DFT results

crystal; case; method; remark; ionisation energy EI on the P+ side [eV]; ionisation energy at the polarisation's negative face [eV]; χ (P⁺ surface) [eV]; P− surface electron affinity [eV]; calculated bandgap energy (counting any surface states) [eV]
a free-standing (011) film of 8 cation layers cut from polar orthorhombic (Pca21) HfO2; polar axis c, with 3 × (O replaced by NH) on each face per 37 Å² cell; r²SCAN+rVV10; "not checked against measurements; sensitive to the arrangement of H; the k-mesh can miss a band edge"; 3.88; 5.20; 0.92; 2.24; 2.96